First-principles data

Calculations on the (101) surface of Sc3C4 [P4/mnc] (ending in C over C) with r2SCAN meta-GGA yield a WF of 4.00 eV. Calculations on a (011)-oriented surface of Cu1 O8 W2 Yb1 [No. 13] (terminated by a half layer of O over CuO) with r2SCAN meta-GGA yield a WF of 6.74 eV. With r2SCAN meta-GGA, we obtain for a (01-11)-oriented surface of Mn2 O9 Sr3 W1 [No. 164] (terminated by Sr<sub>3</sub>O<sub>3</sub> over Mn<sub>2</sub>WO<sub>6</sub>) a WF of 1.76 eV. Calculations on the (010) surface of Y3InO [Ama2] (ending in In over 3 Y) with r²SCAN+rVV10 yield a WF of 3.81 eV.